According to HSE03, Zn2GaAl (C2/m) (remark: without LO-TO splitting) has a highest-frequency Γ mode without LO–TO splitting of 247 1/cm.

According to PET-OMat-S (machine-learned potential), Co₃Ni (Pm3̄m) (at 6 GPa) (remark: without LO-TO splitting) has a highest-frequency Γ mode without LO–TO splitting of 275 1/cm.

At the MACE-MPA-0 (machine-learned potential) level, SnPtO4 (P2/m) (remark: doubtful; without LO-TO splitting) shows a highest-frequency Γ mode without LO–TO splitting of 695 1/cm.

According to DFT (PBEsol), K₂GaYO₄ (P2/m) (remark: without LO-TO splitting) has a highest-frequency Γ mode without LO–TO splitting of 538 1/cm.

According to DFT (PBEsol), ordered W₀.₅Mo₀.₅O₃ (R3m) (at 4 GPa) (remark: without LO-TO splitting) has a highest-frequency Γ mode without LO–TO splitting of 1068 1/cm.

At the DFT (PBEsol) level, ordered InAl₀.₅Ga₀.₅Se₃ (P1) (remark: without LO-TO splitting) shows a highest-frequency Γ mode without LO–TO splitting of 382 1/cm.

At the DFT (PBEsol) level, CdHg3Te4 (R3m) (at 2 GPa) (remark: without LO-TO splitting) shows a highest-frequency Γ mode without LO–TO splitting of 158 1/cm.

At the DFT (r2SCAN) level, Ti₄ZnInO₂ (P6̄m2) (-2.4% biaxial strain in the (10-10) plane) (remark: without LO-TO splitting) shows a highest-frequency Γ mode without LO–TO splitting of 511 1/cm.

According to PET-OMat-S (machine-learned potential), YSc₂AlN₄ (R3̄m) (+1.6% biaxial strain in the (10-10) plane) (remark: without LO-TO splitting) has a highest-frequency Γ mode without LO–TO splitting of 635 1/cm.

At the DFT (PBEsol) level, CaGeN (P4/nmm) (+1% uniaxial strain along [001]) (remark: without LO-TO splitting) shows a highest-frequency Γ mode without LO–TO splitting of 715 1/cm.

At the DFT (PBEsol) level, Ag₂ZnSnS₂Te₂ (Fmm2) (remark: without LO-TO splitting) shows a highest-frequency Γ mode without LO–TO splitting of 278 1/cm.

According to DFT-LDA, NbO₂F (Cc) (remark: without LO-TO splitting) has a highest-frequency Γ mode without LO–TO splitting of 985 1/cm.

According to DFT (r2SCAN), pyrite-type SiN₂ (remark: without LO-TO splitting) has a highest-frequency Γ mode without LO–TO splitting of 1021 1/cm.

According to DFT (r2SCAN), NaAlAsH (P6₃mc) (+2% uniaxial strain along [11-20]) (remark: without LO-TO splitting) has a highest-frequency Γ mode without LO–TO splitting of 1677 1/cm.

According to DFT (r2SCAN), ordered KCuSe₀.₂₅S₀.₇₅ (Imm2) (+2.4% biaxial strain in the (010) plane, other dimensions held) (remark: without LO-TO splitting) has a highest-frequency Γ mode without LO–TO splitting of 277 1/cm.

According to DFT (r2SCAN), SrCo₂Pb₂ (I4/mmm) (remark: without LO-TO splitting) has a highest-frequency Γ mode without LO–TO splitting of 215 1/cm.